{"formula": "CoNi2CuPt", "sg": "C2", "xc": "DFT-PBEsol", "formation energy from the elements [eV/atom]": -0.02}
{"formula": "NiRuSi2Ta2 (11-20)", "sg": "R3m", "case": "4.1-Å-thick slab", "xc": "DFT (r2SCAN)", "VBM depth below vacuum [eV]": 4.34}
{"formula": "AuSnBi", "sg": "F-43m", "case": "(110) surface, 9.7 Å film", "xc": "DFT (r2SCAN)", "computed bandgap energy [eV]": 0.00}
{"formula": "ordered Ga1.5Al0.5NAs", "sg": "Pm", "case": "neutral Al on the As site (next to 1 Al and 3 Ga), 32 atoms/cell", "xc": "DFT-PBEsol", "electronic DOS in a window of about ±0.4 eV centered on the Fermi energy [states/eV per atom]": 0.139}
{"formula": "GaGe4Ni2Sc4 (110)", "sg": "C2/m", "case": "7.6-Å-thick slab", "xc": "DFT (r2SCAN)", "work function Φ [eV]": 3.36}
{"formula": "AlZrTe", "sg": "P4/nmm", "xc": "SCAN+rVV10", "computed bandgap energy [eV]": 0.00}
{"formula": "ordered Hf1.5Zr0.5Rh", "sg": "P4mm", "case": "vanadium at the Hf position (next to 5 Hf, 4 Rh and 4 Zr), sublattice concentration 1/12", "xc": "PBEsol+DMFT", "largest long-lived d-shell local moment in the paramagnetic state [μ_B]": 0.422, "maximum short-time (τ = 0) d-shell moment [μ_B]": 2.044}
{"formula": "GeNO2", "sg": "Pm", "case": "As substituting for Ge (site 2 of 2), 1 in 8", "xc": "rev-vdW-DF2", "total spin moment m_s of the cell [μ_B]": 1, "largest single-site spin moment (m_max) [μ_B]": 0.209}
{"formula": "ordered Cd0.8Hg0.2S0.2Se0.8", "sg": "Imm2", "xc": "DFT (r2SCAN)", "a-axis lattice constant [Å]": 4.313, "unit cell dimension b [Å]": 4.315, "lattice constant c [Å]": 30.37}
{"formula": "Ba2CaMoO6 (010)", "sg": "C2/m", "case": "8.8-Å-thick slab", "xc": "HSE12s+SOC", "remark": "doubtful: it includes the strain energy of another functional's geometry", "γ_surf [J m⁻²]": 1.01}
{"formula": "Ga2MoNi9", "sg": "P4/mmm", "case": "neutral Mo vacancy defect, 48 atoms/cell", "xc": "r2SCAN+rVV10", "electronic DOS in a window of about ±0.4 eV centered on the Fermi energy [states/eV per atom]": 0.680, "spin polarisation near the Fermi level [%]": -28.42, "total spin moment m_s of the cell [μ_B]": 4.852, "largest single-site spin moment (m_max) [μ_B]": 0.265}
{"formula": "CNNb2 (11-20)", "sg": "P-6m2", "case": "6.0-Å-thick slab", "xc": "hybrid DFT (HSE06)", "electronic DOS in a window of about ±0.2 eV centered on the Fermi energy [states/eV per atom]": 0.426}
{"formula": "1T-NbSe2", "xc": "HISS", "electronic DOS in a window of about ±0.4 eV centered on the Fermi energy [states/eV per atom]": 0.442}
{"formula": "I5K2Mn (100)", "sg": "I4mm", "case": "12.5-Å-thick slab", "xc": "DFT-PBEsol", "electron affinity [eV]": 5.13}
{"formula": "Ag4PdZn5 (101)", "sg": "P4/mmm", "case": "12.1-Å-thick slab", "xc": "DFT (LDA)", "work function Φ [eV]": 3.96}
{"formula": "ScBi3S6", "sg": "P21/m", "xc": "hybrid DFT (HSE06)", "computed bandgap energy [eV]": 1.57}